Calculated properties

According to r2SCAN+rVV10, Ba2Ag3Te4 (space group Cmce) has a mean Bader charge (Ag) of 0.10 e, a mean Bader charge (Ba) of 1.36 e and a mean Bader charge (Te) of -0.76 e.
At the r2SCAN+rVV10 level, KBeSnCl5 (space group C2/c) shows a field gradient Vzz (K) of 2.14 ×10²¹ V/m², a field gradient's asymmetry (K) of 0.98, a quadrupole coupling size (K) of 3.11 MHz, a highest NQR line (K) of 1.79 MHz, a field gradient Vzz (Be) of -0.032 ×10²¹ V/m² and a field gradient's asymmetry (Be) of 0.70.
According to r2SCAN+U, Ca2MoF8 (space group C2/m) has a volume of 15 Å³/atom.
According to DFT-r2SCAN, Cs2BiWO4(PO4) (space group Ibca) has a field gradient Vzz (Cs) of -7.00 ×10²¹ V/m², a field gradient's asymmetry (Cs) of 0.70, a quadrupole coupling size (Cs) of 0.581 MHz, a highest NQR line (Cs) of 0.118 MHz, a field gradient Vzz (Bi) of -8.82 ×10²¹ V/m² and a field gradient's asymmetry (Bi) of 0.73.
At the DFT-r2SCAN level, Na3Mn2PuS6 (space group C2/m) shows a plasma frequency of 0.88 eV, a rms Fermi velocity of 1.66 ×10⁵ m/s, a resistivity times mean free path of 112 ×10⁻¹⁶ Ω m², a lowest plasma frequency of 0.50 eV, a highest plasma frequency of 1.14 eV and a resistivity times mean free path along best axis of 73.6 ×10⁻¹⁶ Ω m².
According to DFT-r2SCAN, Hf2WCr3 (space group R-3m) has a log moment slope with log volume of 14.1 and a hydrostatic bulk modulus of 147 GPa.
At the r2SCAN+rVV10 level, C13H9Cu2N3O4 (space group Pc) shows a nearest neighbours (Cu–N) of 1.80 Å.
At the DFT-r2SCAN level, TiNi15Sn4 (space group P4/mmm) shows a states at the Fermi level per eV per atom of its element (Ti 3d) of 0.15, a states at the Fermi level per eV per atom of its element (Ni 3d) of 0.55, a states at the Fermi level per eV per atom of its element (Sn 5s) of 0.025 and a states at the Fermi level per eV per atom of its element (Sn 5p) of 0.11.
At the DFT-r2SCAN level, ScRh3 (space group I4/mmm) shows a unscreened plasma energy of free electrons of 4.27 eV, a least unscreened plasma energy over polarisations of 3.07 eV, a lowest plasmon of 9.78 eV, a plasmonic quality −ε1/ε2 at 633 nm of 0.27, a sunlight absorbed by an opaque piece of 32 % and a daylight through a 10 nm film of 16 %.
According to r2SCAN shifted to the HSE06 gap, BiSnF5 (space group C2/c) has a refractive index at long wavelengths of 1.72, an electronic permittivity of 2.95, a refractive index at 589 nm of 1.77, a birefringence at long wavelengths of 0.052, a birefringence at 589 nm of 0.057 and a Abbe number of 20.
At the r2SCAN+rVV10 level, Ba2AgPaS5 (space group Cmc21) shows a field gradient Vzz (Ag) of 12.7 ×10²¹ V/m², a field gradient's asymmetry (Ag) of 0.76, a field gradient Vzz (Pa) of 30.8 ×10²¹ V/m² and a field gradient's asymmetry (Pa) of 0.61.
At the r2SCAN+rVV10 level, AgPd4Te8 (space group F-43m) shows a formation energy of -0.2 eV/atom.